Computed values

We ran r2SCAN ΔSCF on r2SCAN+rVV10 geometries on a Cl atom (in Cl5Si2; bonded to Si) of the adsorbed product of the step O-H* + Si2Cl6 → O-Si(SiCl3)Cl2* + HCl (SiCl3 = trichlorosilyl) on hydroxylated hexagonal La2O3(0001), with 10.0 OH per nm² (coverage 0.83 per nm²) (remark: not checked against measurements; one of several forms of this termination; the surface is metastable, as it has a lower form; the product may have lower forms) and found that its Cl 2p3/2 BE shift, initial-state part (reference: Cl bonded to Si in gas-phase Si2Cl6) is -3.47 eV.